Calculated properties

Compound & Space group & System & Functional & Remark & Result \\
\hline
gas-phase dissociative ionization e⁻ + BMe2(SiMe3) → BMe2⁺ + SiMe3 + 2 e⁻ & - & - & r²SCAN-D4//ωB97X-D3(BJ) & not checked against measurements & thermochemical threshold at 0 K 9.42 eV \\
CH$_{3}$OH adsorbed on C$_{6}$H$_{6}$-precovered Mo(110) with 1.7 C$_{6}$H$_{6}$ per nm² & - & 1.75 nm² surface supercell & r²SCAN+rVV10//rev-vdW-DF2 & the same calculation in rev-vdW-DF2 missed its lab check on clean surfaces & adsorption energy, with more negative values meaning stronger binding -0.85 eV \\
bare (110) face of In$_{0.5}$Ga$_{0.5}$As & - & surface As atom (bonded to 2 Ga and In, and to O of the adsorbate; 0.5 Å below the adsorbate-free surface's top heavy atom) beside reacted H2O2 (split into OH (on As) and OH (on Ga)), 0.69 nm⁻² coverage & r²SCAN ΔSCF on r²SCAN+rVV10 geometries & its lab check passed, but had no case like this; the alloy is an ordered stand-in; its calibration, in a metal, may not carry over; other products may be lower & As 3d5/2 binding energy (referenced to the vacuum level of the adsorbate-free surface, calibrated to one measured line) 46.71 eV \\
unsupported 8-cation-layer HfO$_{2}$ (001) slab cleaved from the tetragonal P42/nmc phase & - & 2 oxygen per 25 Å² of each face exchanged for 2 fluorine apiece, indices for lattice parameters 3.6, 3.6 and 5.2 Å & HSE06 on r²SCAN+rVV10 geometries & not checked against measurements; it may have no barrier to the lower form; only metastable; the k-mesh can miss a band edge & electron affinity from the bulk CBM, averaged over both surfaces 3.34 eV \\
bilayer of GaSe-type GaInS2 (S-Ga-In-S from the bottom) on SnS2 in AbC AccA stacking & - & stacking notation starts at the bottom, capitals mark anions, common in-plane lattice imposed on the layers & HSE06 on r²SCAN+rVV10 geometries & not checked against measurements & VBM relative to the vacuum level above (at 0.28 of the way from Γ to K) -7.122 eV; layer-resolved VBM weight (layer 1, numbered bottom to top) 7 %; layer-resolved VBM weight (layer 2, numbered bottom to top) 93 %; M-valley conduction band edge E$_{c}$ relative to the vacuum level on the upper side -5.417 eV; contribution of layer 1 from the bottom to the conduction band minimum 98 %; contribution of layer 2 from the bottom to the conduction band minimum 2 % \\
the reaction CH3NC(CH3)O* → CH3C(O)NCH2* + H* on Co(0001) & - & - & harmonic transition-state theory on r²SCAN+rVV10//rev-vdW-DF2 & the same calculation in rev-vdW-DF2 missed its lab check on barriers & log10(k$_{f}$/s⁻¹) at 200 °C 5.3; log10(k$_{f}$/s⁻¹) at 300 °C 6.6; log10(k$_{f}$/s⁻¹) at 400 °C 7.6; log10 of the reverse reaction rate per site in s⁻¹ at unit coverages and 300 °C 7.6 \\
Cu(111) step in which surface-bound Al(Me-amd) splits into Al* and Me-amd* & - & Me-amd: N,N'-dimethylacetamidinate & RPBE//rev-vdW-DF2 & DFT didn't follow the whole path & activation energy from the adsorbed reactant 2.27 eV \\
additional molybdenum atom in the amorphous Ge$_{2}$As$_{3}$Se$_{5}$ matrix & - & q = +1, E$_{F}$ = E$_{g}$/2 above the VBM, average of the lowest-energy sites of all cells & DD-PBE0 on r²SCAN geometries & not checked against measurements; a learned potential made the glass; the guest binds to a flaw of the glass in some cells & E$_{sol}$ (ref. free Mo atom) -4.87 eV \\
HI adsorbed on Ru(0001) precovered with 6.9 CH3 per nm² & - & 1.02 nm² cell & RPBE//rev-vdW-DF2 & the same calculation in rev-vdW-DF2 missed its lab check on clean surfaces & adsorption energy, with more negative values meaning stronger binding 0.07 eV \\
the gas-phase ion-pair formation e⁻ + Mo(NtBu)(NH2) → Mo(NH2)⁻ + NtBu⁺ (rearranged) + e⁻ & - & - & CCSD(T)//ωB97X-D3(BJ) & not checked against measurements & thermochemical threshold at 0 K 10.45 eV \\
Ti(CH$_{3}$)Cl$_{3}$* → TiCl$_{3}$* + CH$_{3}$* step on Si-terminated C54 TiSi$_{2}$(111) at an Ti pre-coverage of 17.6 nm⁻² & - & 1.36 nm² surface supercell & harmonic transition-state theory on optB88-vdW//rev-vdW-DF2 & the same calculation in rev-vdW-DF2 missed its lab check on clean surfaces' barriers; the program warned about an electronic state; it may split as it lands; may be too fast, as any rise to the separated fragments isn't counted & log10(k$_{f}$/s⁻¹) at 200 °C 5.7; log10(k$_{f}$/s⁻¹) at 300 °C 7.0; log10(k$_{f}$/s⁻¹) at 400 °C 8.0 \\
hydrolysis of the B-O bond in B(OH)$_{2}$-OSi(OH)$_{3}$ (a borosilicate glass cluster model) by water in aqueous solution & - & 1 additional explicit water molecule(s), neat water, associative pathway & PBE0-D3(BJ)/SMD//B3LYP-D4 & this method missed its lab check; the change with temperature is unreliable & log10 k (Eyring, per bond, k in s⁻¹, 80 °C, pure water) 0.1; log10 k (Eyring, per bond, k in s⁻¹, 160 °C, pure water) 1.0 \\
H-decorated N_Si near the interface of SiO$_{2}$ on Si(001), interface model 2 & - & 0.8 Å deep in a-SiO$_{2}$, measured from interface 1 & HSE06 & one site in one model; this method missed its lab check & isotropic HFCC (14N) of the atom with the largest spin population, charge state -1 25.6 MHz \\
O interstitial near the HfSiO$_{4}$–Si(001) interface & - & 0.7 Å into the Si from interface 2, the lower (001) face of Si against HfSiO4, bonded to 2 Si at charge 0 & TASK & one site in one model; shallow levels aren't counted & most stable charge state over the full Si bandgap 0.00 e \\
C-substituted InSb (F-43m, 1.56% C occupancy on the Sb site, 2.3×10²⁰ cm⁻³) & - & ordered neutral dopants, r2SCAN+rVV10 lattice parameters of the pristine host, spin-orbit coupling neglected & r2SCAN & not checked against measurements; the doped cell's gap is inverted & E$_{VBM}$ − E$_{F}$ 0.120 eV; depth of the Fermi level below the CBM 0.104 eV \\
zincblende AsGa & F$\bar{4}$3m & Te$_{\mathrm{As}}$-V$_{\mathrm{Ga}}$ associate, most stable geometry for each charge state & r2SCAN & - & relaxation volume in charge state -1 with the Fermi level at the valence band maximum -4.4 Å3; relaxation volume of the defect with charge -1, electron chemical potential at the CBM -22.1 Å3; (dE_f/dε_∥)_min over orientations, (001) biaxial strain, tension positive, q = -1, E$_{F}$ = E$_{VBM}$ 7 meV/%; (dE_f/dε_∥)_max over orientations, (001) biaxial strain, tension positive, q = -1, E$_{F}$ = E$_{VBM}$ 30 meV/%; dE_f/dε for uniaxial stress ∥ [110] (ε > 0 in tension, q = -1, E$_{F}$ = E$_{VBM}$, min. over orientations) -16 meV/%; formation energy change per unit tensile strain under [110] uniaxial stress, highest value over orientations, q = -1, E$_{F}$ at the valence band maximum 29 meV/% \\